Simulation summary

When interstitial H in amorphous In-Sn oxide (In:Sn = 5:1) (charge -1, as a hydroxyl whose O is bonded to Sn at 2.16 Å, In at 2.24 Å, Sn at 2.27 Å, with the next O 1.66 Å from H) is calculated with r²SCAN (remark: a learned potential made the glass; this method's wavenumbers just missed their lab check), the harmonic O-H stretch wavenumber is 3047 cm-1, the O-H bond length is 1.000 Å and the Bader charge of H is 0.63 e. We ran optB88-vdW//rev-vdW-DF2 on CH3CHCH* → CH3CCH* + H* on the Al-terminated Ni2Al3(10-11) surface (remark: not checked against measurements) and found that its reaction energy (each species adsorbed separately) is -0.39 eV. When the band of the antisymmetric Ru-C stretch of CH bonded to two C and Ru (one mode per cell) at the reacting site after the step O-H* + Ru(EtCp)(dmpd) → O-Ru(EtCp)* + Hdmpd (dmpd = 2,4-dimethylpentadienyl) on hydroxylated m-HfO2(-111) with 2.3 terminal and 2.3 bridging OH groups per nm² (1.3 nm² cell) is calculated with GGA-PBEsol (remark: the product may have lower forms), the mean length of the stretching bonds is 2.125 Å. When the protonolysis reaction MoO2Br2(g) + CH3SH(g) → MoO2(CH3S)Br(g) + HBr(g) is calculated with transition-state theory with Eckart tunneling on ωB97M-V//ωB97X-D3(BJ) (remark: this method missed its lab check on rates), the log10 of the reaction probability per collision (100 °C, high-pressure limit) is -14.2, the log10 of the reaction probability per collision (200 °C, high-pressure limit) is -12.3, the log10 of the reaction probability per collision (300 °C, high-pressure limit) is -11.0 and the log10 of the reaction probability per collision (400 °C, high-pressure limit) is -10.1. When gaseous RuO2Br (name: bromodioxoruthenium) is calculated with binary-encounter-Bethe (BEB) theory on G0W0 levels//ωB97X-D3(BJ) (remark: not checked against measurements), the electron-impact ionization rate coefficient (Maxwellian electrons, kT = 2 eV) is 2.3e-16 m³/s, the electron-impact ionization rate coefficient (Maxwellian electrons, kT = 3 eV) is 2.1e-15 m³/s, the electron-impact ionization rate coefficient (Maxwellian electrons, kT = 5 eV) is 1.5e-14 m³/s and the electron-impact ionization rate coefficient (Maxwellian electrons, kT = 10 eV) is 7.8e-14 m³/s. We ran r²SCAN on an O vacancy with added H and F near the interface of orthorhombic Hf0.5Zr0.5O2(100) on amorphous SiO2 (0.3 Å into the orthorhombic Hf0.5Zr0.5O2 from interface 1) (remark: one site in one model; not checked against measurements) and found that its passivation reaction energy (negative if exothermic) exchanging atoms with H2 molecules and F2 molecules (Fermi level at mid-gap of orthorhombic Hf0.5Zr0.5O2) is -4.26 eV and its passivation reaction energy (negative if exothermic) from HF (Fermi level at mid-gap of orthorhombic Hf0.5Zr0.5O2) is -1.45 eV. We ran HSE06-D3(BJ)//r2SCAN+rVV10 on the reaction Ga-N-H* + AlCl3 → Ga-N-AlCl2* + HCl (next cycle's ligand exchange; following N-H* + GaMe3 → N-GaMe2* + CH4 and then N-GaMe2* + NH3 → N-GaMe(NH2)* + CH4 and then N-GaMe(NH2)* + NH3 → N-Ga(NH2)2* + CH4; the grafted Ga is bonded to one N and one NH2 of the surface) on (0001) surface of β-Si3N4 covered with NH2 (6.0 nm⁻²) and NH (6.0 nm⁻²) (1.50 nm² cell) (remark: not checked against measurements; other bonds change too) and found that its reaction energy (from the separated reactants to the separated products) is -0.81 eV, its reaction energy (from the separated reactants to the adsorbed products, before desorption) is -2.70 eV and its desorption energy of the gaseous product is 1.90 eV. We ran r²SCAN on an O atom (bonded to 2 Ga and 2 Zn; 2.85 Å from the defect) at an O vacancy (charge 0; the missing O was bonded to 2 Ga and 1 Zn; nearest metals Ga at 1.5 Å, Ga at 1.6 Å, Zn at 2.4 Å, Zn at 3.1 Å and Ga at 3.2 Å) in amorphous Ga-Zn oxide (Ga:Zn = 2:1) (remark: such values missed their lab check; a learned potential made the glass) and found that its quadrupole coupling C_Q of ¹⁷O is -2.87 MHz and its field-gradient asymmetry η is 0.81. When Ta-doped β-Ga2O3 (C2/m, 4.17% of Ga sites substituted, 1.6×10²¹ cm⁻³) (periodic array of neutral dopants, site beside 6 O, at the undoped r2SCAN lattice, site symmetry m, no spin-orbit coupling) is calculated with HSE06 on r2SCAN geometries (remark: not checked against measurements), the calculated mean energy of the majority-spin Ta d level in the gap (above the valence band edge) is 3.65 eV, the calculated bottom of the majority-spin Ta d level in the gap (above the valence band edge) is 3.61 eV, the calculated top of the majority-spin Ta d level in the gap (above the valence band edge) is 3.70 eV, the filling of the majority-spin Ta d level in the gap is 100 % and the share on Ta of the majority-spin Ta d level in the gap is 78 %. We ran DD-PBE0 on HSE06 geometries on a H(i)-N(O) pair in α-quartz GeO2 (charge +1, spin 1/2, about C1 symmetry) and found that its net spin on all the Ge atoms is -0.01 electrons, its net spin on all the H atoms is 0.05 electrons, its net spin on all the N atoms is 0.89 electrons and its net spin on all the O atoms is 0.08 electrons. We ran r2SCAN on r2SCAN+rVV10 geometries on one Ne atom in Sc2O3 with an amorphous structure (at one cell's lowest site, centred 2.06 Å from the nearest atom of the undisturbed glass, closest contact Ne to O 2.33 Å) (remark: not checked against measurements; a learned potential made the glass) and found that its solution energy (from the free gas, negative if bound) is 1.20 eV. We ran r2SCAN+rVV10 on rev-vdW-DF2 geometries on an ordered monolayer of the phosphonic acid C8H19O3P (R-PO(OH)2 → RPO3H* + H*, R = octyl, H* on a surface anion) on bare hexagonal La2O3(0001) (2.99 molecules per nm², 2 per cell) (remark: this kind of calculation missed its lab check; such changes were mostly too negative; protons moved, so the layer isn't quite the equation's product; includes a rearrangement of the surface) and found that its change in work function on coating (the step in the vacuum level, with no band bending) is -0.35 eV. When the reaction 1/2 Cl2(g) → Cl(surface) on initially unpassivated InP(110) with chlorine adsorbed to an areal density of 2.7 atoms/nm² (1.47 nm² cell) is calculated with rev-vdW-DF2//r2SCAN+rVV10 (remark: r2SCAN+rVV10 missed its lab check on metals; a rebuilt layer, which a real surface needn't reach), the mean reaction energy (from zero up to this coverage) is -1.88 eV and the mean reaction energy (from 1.4 per nm² up to this coverage) is -2.06 eV. When an O atom (bonded to P, and to Cu of the surface) of intact adsorbed POCl3 on bare Cu(111) surface (coverage 1.14 per nm²) is calculated with PBEsol ΔSCF on r2SCAN+rVV10 geometries (remark: its lab check passed, but had no case like this; at best metastable, as a reacted form is lower), the core-level O 1s binding energy (from the Fermi level, calibrated to one measured line) is 531.93 eV. We ran PBEsol on HSE06 geometries on Mg on Al's site next to Mg on Al's site in θ-Al2O3 (C2/m) (charge +1, spin 3/2, on the Al site with 4 O at a mean 1.77 Å and the Al site with 6 O at a mean 1.93 Å, about C1 symmetry) and found that its net spin on all the Al atoms is -0.03 electrons, its net spin on all the Mg atoms is -0.01 electrons and its net spin on all the O atoms is 3.04 electrons. We ran HSE on oxygen interstitial near the heterointerface of an amorphous HfO2 film on amorphous InGaZnO4 (0.7 Å into the amorphous InGaZnO4 from interface 2, bonded to 1 Hf + 1 In + 1 O at charge +1, bonded to 2 Hf + 1 In at charge -2) (remark: one site in one model; this method missed its lab check) and found that its isotropic O-17 hyperfine coupling of the atom with the most spin (charge state +1) is -45.3 MHz. When B on Ga's site next to Mn on Ga's site in wurtzite GaN (P63mc) (in its lowest form at each charge) is calculated with r²SCAN (remark: not checked against measurements), the relaxation volume (charge +1, Fermi level at the valence band top) is -13.4 Å³, the relaxation volume (charge +1, Fermi level at the conduction band bottom) is -7.7 Å³, the slope of the formation energy with tensile biaxial strain in the (001) plane (charge +1, Fermi level at the valence band top) is 184 meV/%, the slope of the formation energy with tensile strain under uniaxial stress along [100] (charge +1, Fermi level at the valence band top, minimum over orientations) is 17 meV/% and the slope of the formation energy with tensile strain under uniaxial stress along [100] (charge +1, Fermi level at the valence band top, maximum over orientations) is 94 meV/%. We ran LAK ΔSCF on r2SCAN geometries on the nearest metal to an H on metal at an O vacancy holding one H (charge -1; with two electrons trapped on metals) in a-InGaZnO (In:Ga:Zn = 3:2:1) (remark: not checked against measurements; a learned potential made the glass; without the cell's charged background, about 0.2 eV higher per unit of positive charge; most sites may ionize in a larger cell; some sites include a lasting rearrangement of the glass; most sites are probably less stable than at charge +1) and found that its core-level Ga 2p binding-energy shift (relative to its element's mean in the defect-free film, mean over 15 sites where that is Ga) is -0.06 eV, its core-level Ga 2p binding-energy shift (relative to its element's mean in the defect-free film, lowest of 15 sites where that is Ga) is -0.46 eV, its core-level Ga 2p binding-energy shift (relative to its element's mean in the defect-free film, highest of 15 sites where that is Ga) is 0.61 eV, its core-level Ga 2p binding-energy shift (relative to its element's mean in the defect-free film, mean over the 7 sites where it's bonded to 3 O and 1 H) is 0.02 eV, its core-level Ga 2p binding-energy shift (relative to its element's mean in the defect-free film, mean over the 8 sites where it's bonded to 4 O and 1 H) is -0.13 eV and its core-level In 3d binding-energy shift (relative to its element's mean in the defect-free film, mean over 12 sites where that is In) is -0.14 eV. When an antipolar Pbca ZrO2 (100) slab in vacuum (6 cation layers) (indexed on a 10.1 × 5.3 × 5.1 Å cell, with 4 H2O taken up on each face per 27 Å² cell) is calculated with LDA on r2SCAN+rVV10 geometries (remark: the same calculation in r2SCAN+rVV10 missed its lab check; the bare film is only metastable), the energy change from the bare film (per H2O taken up, negative if favorable) is -1.551 eV. We ran transition-state theory with Eckart tunneling on ωB97M-V//ωB97X-D3(BJ) on the homogeneous gas reaction in which NbF5 and GeH4 swap ligands to yield NbHF4 and GeH3F (remark: not checked against measurements) and found that its log10 of the rate constant in cm³ molecule⁻¹ s⁻¹ (100 °C, high-pressure limit) is -27.3, its log10 of the rate constant in cm³ molecule⁻¹ s⁻¹ (200 °C, high-pressure limit) is -24.2, its log10 of the rate constant in cm³ molecule⁻¹ s⁻¹ (300 °C, high-pressure limit) is -22.2 and its log10 of the rate constant in cm³ molecule⁻¹ s⁻¹ (400 °C, high-pressure limit) is -20.7. We ran ωB97M-V/C-PCM//B3LYP-D4 on the aqueous cleavage of the P-O bond of PO(OH)2-OPO(OH)2 (a cluster model of phosphosilicate glass) by F⁻ (3 further explicit waters, etchant at 1 mol/L, associative path) (remark: this method missed its lab check) and found that its Gibbs energy barrier at 25 °C (largest rise from the reactants or any minimum reached first) is 88.6 kJ/mol and its log10 of the Eyring rate per bond in s⁻¹ (25 °C, 1 mol/L of etchant) is -2.7. When a surface Ga atom (bonded to 3 As, and to O of the adsorbate; 0.4 Å below the adsorbate-free surface's top heavy atom) beside reacted H2O2 (split into OH (on As) and OH (on Ga)) on bare In0.5Ga0.5As(110) (coverage 0.69 per nm²) is calculated with HSE06 ΔSCF on r2SCAN+rVV10 geometries (remark: its lab check passed, but had no case like this; the alloy is an ordered stand-in; other products may be lower), the core-level Ga 2p3/2 binding-energy shift (relative to the substrate's own line) is -0.46 eV. We ran r2SCAN+rVV10//rev-vdW-DF2 on *CH2CHCH2 → *CH2CHCH + *H over Rh(100) (remark: not checked against measurements) and found that its reaction energy (each species adsorbed separately) is -0.21 eV. When Al(C2H5)I* → Al(C2H5)* + I* on θ-CuAl2(101) (Al/Cu-terminated) is calculated with RPBE//rev-vdW-DF2 (remark: this method puts whole depositions too far uphill), the reaction energy (each species adsorbed separately) is -0.20 eV.